First-principles data

Task: estimate the HSE06 on r²SCAN+rVV10 cells result for amorphous silicon oxycarbide with 9% C and no H (remark: the glass is a bond-switching model).
Answer: calculated Eg (tail states included) 6.15 eV